{"compound": "niningerite (MgS)", "method": "PET-OMat-S (machine-learned potential)", "average lattice thermal conductivity at room temperature [W/(m K)]": 14.85, "average κL at room temperature (isotopically pure) [W/(m K)]": 15.50}
{"compound": "AlInP2", "space_group": "P-4m2", "method": "GGA-PBEsol", "density [g/cm3]": 3.725, "mean nearest-neighbour (NN) spacing [Å]": 2.419, "a-axis length [Å]": 4.005, "c-axis length [Å]": 5.664, "average In-site bond length (4 nearest neighbors) [Å]": 2.526}
{"compound": "hcp Re", "system": "at 10 gigapascals", "lab value": "Re (P63/mmc) at ambient pressure: resistivity 19 μΩ cm (298 K)", "method": "r²SCAN", "electron-phonon resistivity at 300 K [μΩ cm]": 13}
{"compound": "bcc Mo", "system": "+2% uniaxial deformation along [111]", "method": "PET-MAD-S 1.6 (machine-learned potential)", "strain energy [meV per atom]": 4.603, "uniaxial tensile stress (negative in compression) [GPa]": 4.620}